compound & symmetry & system & method & remark & result \\
\hline
V$_6$ON$_5$ & I4/mmm, no. 139 & - & rMS-RPBEl & - & electronic density of states near the Fermi level (within about 0.4 eV) 0.719 states/eV per atom \\
TiNb2MoS8 & Imm2 & at 1.5 GPa & r²SCAN+rVV10 & - & electronic density of states near the Fermi level (within about 0.4 eV) 0.607 states/eV per atom \\
BaAgNiAl$_5$ & C2/m, no. 12 & +1.5% strain applied along the [010] axis & DFT-PBEsol & - & electronic density of states near the Fermi level (within about 0.4 eV) 0.324 states/eV per atom; elastic strain energy 1.411 meV atom⁻¹; longitudinal stress in uniaxial tension (+) or compression (−) 1.611 GPa \\
Ti$_5$NbIr$_6$ & Immm, no. 71 & - & DFT-HSE06 & - & electronic density of states near the Fermi level (within about 0.4 eV) 0.420 states/eV per atom \\
ordered BaMg$_2$Zn$_{0.5}$Cd$_{0.5}$Ni & P4mm, no. 99 & - & AM05 & doubtful & electronic density of states near the Fermi level (within about 0.4 eV) 0.663 states/eV per atom \\
ordered ZrS$_{0.5}$Se$_{1.25}$Te$_{0.25}$ & P3m1, no. 156 & - & rev-vdW-DF2 & - & electronic density of states near the Fermi level (within about 0.4 eV) 0.215 states/eV per atom \\
Au$_3$Ag$_4$Cu$_2$Bi$_3$ & P3m1, no. 156 & - & DFT-PBEsol & doubtful & electronic density of states near the Fermi level (within about 0.4 eV) 0.308 states/eV per atom \\
W$_4$ReMo$_3$Sn$_4$ & Amm2, no. 38 & +1.5% biaxial (100) strain at constant perpendicular cell length & DFT-PBEsol & - & electronic density of states near the Fermi level (within about 0.4 eV) 0.444 states/eV per atom; elastic strain energy 9.623 meV atom⁻¹; avg. in-plane stress (+ = tension) 5.160 GPa \\
TiSn$_3$S$_7$Te & P3m1, no. 156 & -1.2% strain applied along the [11-20] axis & DFT-HSE06 & doubtful: the average over energy may be far from the value at the Fermi level itself, and can even change the other way & electronic density of states near the Fermi level (within about 0.4 eV) 0.142 states/eV per atom \\
Ag3Cd2BiO6 & C2/m & - & r²SCAN-L & - & electronic density of states near the Fermi level (within about 0.4 eV) 0.225 states/eV per atom \\
AlB$_5$N$_5$As & P-6m2, no. 187 & same cell size and shape as AlB$_5$N$_5$P & MGGAC & - & electronic density of states near the Fermi level (within about 0.4 eV) 0.033 states/eV per atom \\
Zn$_4$Pd$_6$SnPb & C2/m, no. 12 & - & DFT-HSE06 & - & electronic density of states near the Fermi level (within about 0.4 eV) 0.302 states/eV per atom \\